Computed values

crystal, space group, system, theory, remark, result
FeGa, "R-3m, no. 166", "Fe-site Cr (CrFe) (site 2 of 3), sublattice concentration 1/13", HSE, -, "near-Fermi-level density of states (DOS, window half-width ≈ 0.4 eV) 0.231 states/eV per atom; spin polarisation of the electronic states near the Fermi level -38.26 %; total magnetization of the cell 32.87 Bohr magnetons; highest spin moment of any atom 3.092 Bohr magnetons"
Hf2S3, "C2/m, no. 12", "(010) slab, 15.9-Å-thick slab", GGA-PBEsol, -, "near-Fermi-level density of states (DOS, window half-width ≈ 0.2 eV) 0.387 states/eV per atom"
In3Al2N3P2, "Cm, no. 8", -, HSE, -, calculated min. direct gap 0.509 eV
MnSn, "P6/mmm, no. 191", "(10-11) slab, 10.6-Å-thick slab", optB86b-vdW, -, "near-Fermi-level density of states (DOS, window half-width ≈ 0.2 eV) 0.744 states/eV per atom; spin polarisation of the electronic states near the Fermi level -41.42 %; highest spin moment of any atom 3.497 Bohr magnetons"
Rb3NiO2, "P4_2/mnm, no. 136", "(100) slab, 6.2-Å-thick slab", HSE, -, ionization potential (IP) 1.96 eV
CuAl3, "P-3m1, no. 164", "Al-site In (InAl) (site 5 of 7), x_In = 8.33%", HSE, -, "near-Fermi-level density of states (DOS, window half-width ≈ 0.4 eV) 0.293 states/eV per atom"
LaGe3, R-3m, "Si substituting for Ge (12-fold site), 11.1% Si", r²SCAN, -, "near-Fermi-level density of states (DOS, window half-width ≈ 0.4 eV) 0.399 states/eV per atom"
CaPtGe, "P2_1/c, no. 14", "(001) slab, 10.5-Å-thick slab", HSE, -, calculated Eg 0.00 eV
FeCo5, "P-62m, no. 189", "(10-10) slab, 14.8-Å-thick slab", r²SCAN, -, work function φ 4.43 eV
Zr4HfWPd2Si8, "Cm, no. 8", -, SevenNet-0 (machine-learned potential), doubtful: it relaxed to a cell whose proportions differ from the given one's by over 8%, elastic Debye temperature θD 298.8 K
Ba2Ag, -, "(100) film, about 12 Å thick, with Cu for the outermost Ag", HSE, -, calculated Eg 0.00 eV
Ti3Cu4Al, "Pmm2, no. 25", "Cu-site Pd (PdCu) (site 3 of 3), sublattice concentration 1/16", GGA-PBEsol, -, substitution energy -0.90 eV
YCo2Ge2, P4/nmm, "(100) surface, 4.0 Å film", HSEsol, -, work function φ 4.16 eV
Co2Ni2Cu3, "R3m, no. 160", -, EAM (force field), -, elastic tensor component C44 55.78 GPa; νH 0.301
Ca2PdCuP2, "P-6m2, no. 187", -, GGA-PBEsol, -, "near-Fermi-level density of states (DOS, window half-width ≈ 0.4 eV) 0.346 states/eV per atom"
Ni3Si4, C2/m, "(001) surface, 17.9 Å film", r²SCAN, -, surface energy γ 1.64 J/m^2